crystal, symmetry, method, result
W2Mo3Si3, Ibam, GGA-PBEsol, density 10.90 g/cm³; states at Fermi level 0.51 per eV per atom
Ba2ZnO3, C2/c, GGA-PBEsol, net magnetic moment 0.0 μB per atom